DFT results

Compound & System & Functional & Remark & Result \\
\hline
bare cubic TaN(100), distorted & F atom (bonded to C; one of 2 alike) of intact adsorbed CHF3, coverage 0.65 per nm² & r²SCAN+rVV10 & the thin slab distorts; the surface is metastable, as it has a lower form & bond length F-C 1.32 Å; height above the adsorbate-free surface's top heavy atom 3.9 Å \\
hydroxylated bixbyite In$_2$O$_3$(111) surface with 3.4 bridging OH groups per nm² & F atom (in C2F3O2; bonded to C; one of 3 alike) of the adsorbed product of the step OH* + CF3COOH → O2CCF3* + H2O, at a coverage of 0.56/nm² & r²SCAN+rVV10 & the product may have lower forms & bond length F-C 1.33 Å; height above the adsorbate-free surface's top heavy atom 2.5 Å \\
Si(100)-2×1 surface saturated with H–Si–Si–NH$_2$ dimers, all oriented the same way within a row & F atom (in CHF2; bonded to C; accepting an H bond from N; one of 2 alike) of reacted CF2 (turned into CHF2 (with H from the slab, on N)), at a coverage of 0.85/nm² & r²SCAN+rVV10 & other products may be lower & bond length F-C 1.40 Å; hydrogen-bond length from H to its acceptor (accepted from N) 2.17 Å; height above the adsorbate-free surface's top heavy atom 1.6 Å \\
bare Co(0001) & F atom (in CF; bonded to C) of reacted CF2 (split into CF (on Co) and F (on Co)), coverage 1.19 per nm² & r²SCAN+rVV10 & other products may be lower & bond length F-C 1.32 Å; height above the adsorbate-free surface's top heavy atom 2.6 Å \\